DFT results

r2SCAN+rVV10 predicts that BaGa₂Te₄ (Cccm) has an effective hole mass mh* along the direction of largest mass of 0.96 m₀, an energy separation to the next band at the valence band maximum of 0.00 eV, a smallest splitting between the lowest and next conduction bands near the conduction band minimum of 1.34 eV and a closest approach in energy of the top valence band to the next lower band around the VBM of 0.00 eV.
r2SCAN+rVV10 predicts that Li(H2Se)(SeH) (C2/m) has an effective hole mass mh* along the direction of largest mass of 12.92 m₀, an energy separation to the next band at the valence band maximum of 0.42 eV, a smallest splitting between the lowest and next conduction bands near the conduction band minimum of 0.31 eV, a closest approach in energy of the top valence band to the next lower band around the VBM of 0.00 eV, an energy separation between the CBM and the opposite-spin conduction band edge of 0.00 eV and an energy separation between the VBM and the opposite-spin valence band edge of 0.00 eV.